Calculated properties

Y2BiO2 (I4/mmm) was studied in r2SCAN (remark: without LO-TO splitting), where its highest zone-center phonon equals 537 cm⁻¹.
chalcopyrite CuAlS2 was studied in PBE, where its lattice constant a equals 5.346 Å, its lattice constant c equals 10.57 Å, its density equals 3.401 g/cm³ and its mean distance to the nearest neighbour equals 2.295 Å. In the lab, CuAlS2 (I-42d) shows a = 5.333, c = 10.435 Å (chalcopyrite, single crystal, X-ray powder diffraction) and a density of 3.47 g/cm³ (chalcopyrite).
Within PBE+D3(BJ), NbMoS4 (P-6m2) (+1.5% uniaxial deformation along [11-20]) is found to have a mean transverse strain of -0.287 %.
Within PBE, Hf4FeP (P4/mcc) is found to have a lattice constant a of 6.304 Å and a lattice constant c of 5.484 Å.